Formula  Case  Functional  Remark  Result
O-transfer step from adsorbed CFO to the Ru(0001) surface, CFO* → CF* + O*  -  harmonic transition-state theory on rev-vdW-DF2  this method missed its lab check on barriers  200 °C forward rate constant, log10(k/s⁻¹) 0.9; 300 °C forward rate constant, log10(k/s⁻¹) 2.9; 400 °C forward rate constant, log10(k/s⁻¹) 4.4; log10 of the reverse rate constant in s⁻¹ at 300 °C, per site at unit coverages -5.2
amorphous phase of In-Ga-Zn-O with 1:3:2 cation stoichiometry  O atom (bonded to 3 In and 1 Ga; 3.23 Å from the defect) at interstitial H (charge +1; as a hydroxyl; nearest metals Zn at 2.4 Å, In at 2.5 Å, In at 2.8 Å, Ga at 2.9 Å and Zn at 2.9 Å)  r²SCAN  not checked against measurements; a learned potential made the glass; without the cell's charged background, about 0.2 eV higher per unit of positive charge; with the core hole its sign may differ  initial-state oxygen 1s core-electron binding energy minus its mean value in the film without defects 0.19 eV; initial-state O 1s core-level binding energy shift relative to the same atom in the defect-free structure 0.15 eV
isolated system of one neutral arsenic atom and one neutral cadmium atom  vs. E_cm, classical scattering on the repulsive part of V(r), lowest state found  scalar-relativistic MP2  not checked against measurements  σ_m at 100 eV 4.51 Å²; σ_m at 300 eV 2.93 Å²
aqueous cleavage of the Si-Si bond of SiH3-SiH3 (a cluster model of silicon) by water  microsolvated by 3 additional waters, in pure water, direct adduct-free channel  r²SCAN-D4/SMD//B3LYP-D4  this method missed its lab check; in ωB97M-V/SMD it lies below a neighboring minimum, so is no barrier from that side  free energy at 25 °C of the second activated complex (2 hydrogen transfers) relative to the sum of the individual reactant free energies 94.7 kJ/mol
clean Cu(111)  full inhibitor layer of iodoethane (bound by EtI → C2H5* + I*), grafting density 2.7 molecules/nm², 1.48 nm² simulation cell  optB88-vdW//r²SCAN+rVV10  r2SCAN+rVV10 missed its lab check on layers' densities and losses  mean ΔE_r per molecule -1.38 eV; ΔE for re-adding the most weakly bound molecule to the layer -1.48 eV
bare NiSi(010), in the setting Pnma, whose b is the shortest axis  Cl atom (bonded to Si, and to Ni of the surface; one of 2 alike) of intact adsorbed SiH2Cl2, coverage 0.89 per nm²  r²SCAN ΔSCF on r²SCAN+rVV10 geometries  not checked against measurements; the thin slab distorts; the surface is metastable, as it has a lower form; at best metastable, as a reacted form is lower  Cl 2p3/2 XPS chemical shift referenced to Cl bonded to Si in the free SiH2Cl2 molecule after addition of the adsorbate-free surface's work function -3.17 eV; initial-state contribution to the chlorine 2p3/2 chemical shift from chlorine bonded to silicon in SiH2Cl2 vapour, corrected by adding the adsorbate-free substrate's work function -0.16 eV; Cl 2p3/2 BE shift due to final-state effects, referenced to Cl bound to Si in SiH2Cl2 vapor (WF of the adsorbate-free surface added to the BE) -3.01 eV
thermal ALD of TaSi2 on Si-terminated TaSi2(10-12) from Ta(CH3O)5, then SiH2I2  doses: 10 Pa for 2 s then 100 Pa for 10 s, with 5 s purges  a mean-field microkinetic model on optB88-vdW//rev-vdW-DF2 (worse than guessing on published processes)  this model missed its lab check; growth from the precursor alone may be false; the model has no sink for the precursor's carbon, so any that stays limits growth; saturation is unsure, as dense layers rebuild the surface; no growth of TaSi2, with solid SiC favoured; that may be false, as this functional puts deposition too far uphill; not yet steady  net Si GPC at 300 °C 0.013 atoms/nm²; net Ta GPC at 300 °C 0.0067 atoms/nm²
antipolar orthorhombic (Pbca) Hf0.5Zr0.5O2 with Ga on 6.25% of the cation sites and compensating vacancies on 1.56% of the O sites  clamped to the polar phase's (111) plane at -2% biaxial strain, in its own lowest orientation, one quasi-random Hf15Zr15Ga2O63 cell  HSE06 on r²SCAN+rVV10 geometries  not checked against measurements; the monoclinic phase is strongly distorted  energy difference ΔE w.r.t. the monoclinic (m) film 25.7 meV per formula unit